Simulation summary

Crystal & Symmetry & Functional & DOS within ~0.2 eV of E$_{F}$ [states/eV per atom] \\
\hline
W6GaAl & Pm-3 & DFT (LDA) & 0.399 \\
Ba$_{2}$BiVO$_{6}$ & P4/mmm, No. 123 & DFT-PBEsol & 0.228 \\